Ce₂N₂S (space group P3̄m1, trigonal) by PBEsol => elastic stiffness constant C33 186.6 GPa, elastic stiffness constant C44 76.79 GPa, ν_H 0.282, polycrystalline longitudinal sound velocity 5.650 km/s, polycrystalline transverse sound velocity 3.112 km/s, Debye temperature from elastic constants 399.8 K
Mg₂HfZn₃ (space group P4/mmm, tetragonal) by PBEsol => elastic stiffness constant C33 98.94 GPa, elastic stiffness constant C44 72.43 GPa, direction-averaged Drude plasma frequency 4.813 eV, basal-plane Drude plasma energy ħω_p 5.096 eV, free-carrier plasma energy in the c direction 4.192 eV, (ρλ)_avg over directions 14.33 10⁻¹⁶ Ω m²
BaNbRhAs₂ (space group I4̄m2, tetragonal) by PBEsol => elastic stiffness constant C33 89.05 GPa, elastic stiffness constant C44 24.14 GPa, direction-averaged Drude plasma frequency 1.885 eV, basal-plane Drude plasma energy ħω_p 2.077 eV, free-carrier plasma energy in the c direction 1.424 eV, (ρλ)_avg over directions 33.92 10⁻¹⁶ Ω m²
CdZnPb2As4 (space group I-4) by PBEsol => elastic stiffness constant C33 72.80 GPa, elastic stiffness constant C44 30.02 GPa, ν_H 0.315, polycrystalline longitudinal sound velocity 3.496 km/s, polycrystalline transverse sound velocity 1.817 km/s, Debye temperature from elastic constants 199.8 K
ScRu₂GeP (space group I4mm, tetragonal) by HSE06 => elastic stiffness constant C33 300.8 GPa, elastic stiffness constant C44 64.96 GPa, ν_H 0.298, polycrystalline longitudinal sound velocity 6.350 km/s, polycrystalline transverse sound velocity 3.407 km/s, Debye temperature from elastic constants 454.0 K
TaSnSSe3 (space group P3m1) by HSE06+D3(BJ) => elastic stiffness constant C33 57.97 GPa, elastic stiffness constant C44 17.50 GPa, ν_H 0.239
Ca₂PdAuP₂ (space group P6̄m2, hexagonal) by PBEsol => elastic stiffness constant C33 96.54 GPa, elastic stiffness constant C44 32.08 GPa, direction-averaged Drude plasma frequency 4.057 eV, basal-plane Drude plasma energy ħω_p 4.966 eV, (ρλ)_avg over directions 25.49 10⁻¹⁶ Ω m², bulk resistivity × MFP, basal plane 17.05 10⁻¹⁶ Ω m²
HfRhPt (space group P6₃/mmc, hexagonal) by PBEsol => elastic stiffness constant C33 405.4 GPa, elastic stiffness constant C44 26.75 GPa, direction-averaged Drude plasma frequency 3.692 eV, basal-plane Drude plasma energy ħω_p 3.495 eV, free-carrier plasma energy in the c direction 4.058 eV, (ρλ)_avg over directions 14.80 10⁻¹⁶ Ω m²
Sc₆InAgZn₄ (space group I4/mmm, tetragonal) by PBEsol => elastic stiffness constant C33 110.5 GPa, elastic stiffness constant C44 67.24 GPa, ν_H 0.291, polycrystalline longitudinal sound velocity 4.975 km/s, polycrystalline transverse sound velocity 2.699 km/s, Debye temperature from elastic constants 337.0 K
AgCo2Al3 (space group P4/mmm) by HSE06 => elastic stiffness constant C33 166.2 GPa, elastic stiffness constant C44 77.42 GPa, ν_H 0.260, polycrystalline longitudinal sound velocity 6.216 km/s, polycrystalline transverse sound velocity 3.542 km/s, Debye temperature from elastic constants 499.3 K
Lu₂Ni₂Te (space group P6̄m2, hexagonal) by PBEsol => elastic stiffness constant C33 129.2 GPa, elastic stiffness constant C44 36.92 GPa, ν_H 0.343, polycrystalline longitudinal sound velocity 3.665 km/s, polycrystalline transverse sound velocity 1.793 km/s, Debye temperature from elastic constants 219.2 K
CsRb₂TlCl₆ (space group R3, rhombohedral) by HSE06 => elastic stiffness constant C33 14.24 GPa, elastic stiffness constant C44 6.02 GPa, ν_H 0.346, polycrystalline longitudinal sound velocity 2.508 km/s, polycrystalline transverse sound velocity 1.218 km/s, Debye temperature from elastic constants 121.1 K
Ca₂AuO₂Cl (space group R3̄m, rhombohedral) by PBEsol => elastic stiffness constant C33 114.4 GPa, elastic stiffness constant C44 17.02 GPa, ν_H 0.345, polycrystalline longitudinal sound velocity 4.309 km/s, polycrystalline transverse sound velocity 2.093 km/s, Debye temperature from elastic constants 264.6 K
LaGa3Al2 (space group P-3m1) by PBEsol => elastic stiffness constant C33 122.5 GPa, elastic stiffness constant C44 49.62 GPa, bulk resistivity × MFP, basal plane 14.50 10⁻¹⁶ Ω m², ν_H 0.268, polycrystalline longitudinal sound velocity 4.721 km/s, polycrystalline transverse sound velocity 2.657 km/s
NaSr₂TlCl₆ (space group R3, rhombohedral) by PBEsol => elastic stiffness constant C33 26.40 GPa, elastic stiffness constant C44 9.37 GPa, ν_H 0.363, polycrystalline longitudinal sound velocity 3.130 km/s, polycrystalline transverse sound velocity 1.450 km/s, Debye temperature from elastic constants 155.2 K
Ag₂YInI₆ (space group R3, rhombohedral) by PBEsol => elastic stiffness constant C33 34.66 GPa, elastic stiffness constant C44 7.00 GPa, highest phonon frequency at q = 0 for the cell used in the calculation 152.3 1/cm, ν_H 0.390, polycrystalline longitudinal sound velocity 2.451 km/s, polycrystalline transverse sound velocity 1.040 km/s